Computed values

- amorphous-Al2O3/β-Ga2O3(-201) stack, O vacancy with added 2 H (charge +2; 0.6 Å into the amorphous Al2O3 from the interface; nearest its centre are H at 0.8 Å, H at 1.5 Å and Al at 2.1 Å) in a stack: PBEsol on HSE06 geometries (remark: atoms' shifts narrowly missed their lab check; one small model of the interface; the glass has partly ordered; atoms move off their sites) change in initial-state O 1s binding energy caused by the defect at one atom 2.8 Å from its centre 0.48 eV, change in initial-state O 1s binding energy caused by the defect at one atom 2.9 Å from its centre 1.77 eV, defect-induced initial-state O 1s binding-energy shift for one atom 3.0 Å from the defect center (lower-valued of 2 site types at that distance) 0.71 eV, initial-state O 1s core-level shift (CLS) in binding energy due to the defect for a single atom at 3.0 Å from its centre (higher in value of 2 inequivalent sites there) 1.21 eV, change in initial-state Ga 2p binding energy caused by the defect at one atom 3.1 Å from its centre 0.47 eV, change in initial-state O 1s binding energy caused by the defect at one atom 3.1 Å from its centre 0.68 eV
- amorphous phase of In-Ga-Zn-O with 1:3:6 cation stoichiometry, Ga atom (bonded to 4 O at 1.83 to 1.93 Å), pristine structure from quench run 5: r2SCAN (remark: such values missed their lab check; a learned potential made the glass; the sign means little, as η is near 1) ⁷¹Ga quadrupolar coupling constant C_Q 10.0 MHz, ηQ 0.94
- alpha-quartz silica, complex of zirconium replacing silicon and an oxygen interstitial, charge -1, spin 1/2, about C1 symmetry, nucleus: Si with 4 O at 1.59 to 1.63 Å, 2.92 Å from the atom with the most spin: PBEsol on HSE06 geometries Voronoi spin population of the atom 0.000 electrons
- monoclinic gallium oxide, complex of lithium replacing gallium and sulfur replacing oxygen, charge +2, at a 6-fold site of Ga and a 4-fold site of O, C1 but nearly Cs symmetry, atom: the defect's S, with 2 O, 1 Li and 1 Ga as neighbours: r2SCAN highest single-atom vibrational wavenumber with all other atoms frozen 558 1/cm, single-atom vibrational frequency along the axis of intermediate stiffness with all other atoms frozen 538 1/cm, lowest principal Einstein frequency of the atom with the rest of the lattice held fixed 342 1/cm
- a Si dangling bond (backed by two N and one O) near the interface of Si2N2O on Si(001), 3.4 Å into the amorphous Si2N2O from interface 2, total charge 0, reaction: Si• + HF → Si-F + H: LC-ωPBE (remark: one path at one site in one model; the released atom ends up bonded, not free; an end point may not be fully relaxed; more than one step, with one saddle converged; not checked against measurements) reverse barrier 2.50 eV
- Ta(CH3)3Cl2* → Ta(CH2)(CH3)2Cl2* + H* step on Si-terminated TaSi2(10-12) at a CH3 precoverage of 6.5 nm⁻², lateral cell area: 1.53 nm²: RPBE//rev-vdW-DF2 (remark: the surface itself rearranges; the layer rearranges into a higher form than its reference, and a lower one may exist; a lower path, on which other bonds change too, may exist; the reactant is unbound in this method, so this means little) transition-state energy relative to the adsorbed reactant 3.91 eV
- gaseous ZrC16H38N2O4, the monomer of Zr2(C7H17N2O)2(OiPr)6 (C7H17N2O has SMILES CN(C)CC([O-])CN(C)C), from the crystal structure (C2/c, Z = 4, primitive cell), disordered in reality, modelled as ordered: rev-vdW-DF2 net dipole moment 2.71 D
- TiN(111)–orthorhombic Hf0.5Zr0.5O2–TiN(111) sandwich structure with its oxygen content raised by 5.6 atoms/nm², Ti atom (bonded to 2 N at 2.07 Å, 3 O at 2.07 to 2.29 Å and 1 F at 2.22 Å; bonded to the added F; in the electrode's outer plane that the polarization points towards) at F on N's site (1.0 Å into the electrode from the electrode's outer plane that the polarization points towards) in a stack: LAK ΔSCF on r²SCAN geometries (remark: atoms' shifts narrowly missed their lab check; one small model of the interface; the oxide has a head-to-head domain wall) Fermi-level-referenced Ti 2p3/2 binding energy (calibrated with one measured line) 454.44 eV, Ti 2p binding energy shift with respect to the average peak position within the electrode without the defect -0.58 eV
- bare Pnma-NiSi(010) (shortest cell edge along b), Al atom (bonded to O and 2 C, and to 2 Ni of the surface) of intact adsorbed AlMe2(OiPr), adsorption density 0.44 nm⁻²: r²SCAN on r²SCAN+rVV10 geometries (remark: the thin slab distorts; the surface is metastable, as it has a lower form; at best metastable, as a reacted form is lower) Bader charge on Al in the ground state 2.24 e, final-state Bader charge of Al, including the core-hole charge 1.85 e, Bader electrons gained by the adsorbate upon core-hole creation (overestimates the charge transfer) 1.04
- hydroxylated monoclinic ZrO2(001), with 7.5 bridging OH per nm², after adsorbing 0.9 HF per nm², reaction HF(g) → HF(surface, split or whole), 1.07 nm² cell: HSE06//r²SCAN+rVV10 (remark: not checked against measurements) ΔEr averaged over coverage from 0 to this value -1.28 eV
- the gas-phase reaction AlMeCl2 + NH3 → AlCl2(NH2) + CH4: transition-state theory on ωB97M(2)//PBE0-D3(BJ) (remark: not checked against measurements; the barrier from the reactants' complex may be much higher) log10 of the rate per molecule in s⁻¹ at a co-reactant partial pressure of 100 Pa and 200 °C -0.6, log10 of the rate per molecule in s⁻¹ at a co-reactant partial pressure of 100 Pa and 300 °C -0.2, log10 of the rate per molecule in s⁻¹ at a co-reactant partial pressure of 100 Pa and 400 °C 0.2
- SiBrCl3* → SiCl3* + Br* on Si-terminated HfSi(210) (b < c < a): RPBE//rev-vdW-DF2 (remark: the path may rise further; only an estimate, as no saddle converged; the reactant is unbound in this method, so this means little) transition-state energy relative to the adsorbed reactant 0.49 eV